Simulation summary

With HSE06 hybrid DFT, we obtain for substitutional ruthenium on the aluminum site in wurtzite aluminium nitride in P6<sub>3</sub>mc, #186 (charge 0, spin 1/2, about C1 symmetry, nucleus: Al with 4 N at 1.88 to 1.90 Å, 3.13 Å from the atom with the most spin) (remark: the isotropic part lacks core polarization) a principal ²⁷Al hyperfine value (smallest in size) of 7.51 MHz, a principal ²⁷Al hyperfine value (middle in size) of 7.61 MHz and a principal ²⁷Al hyperfine value (largest in size) of 10.1 MHz.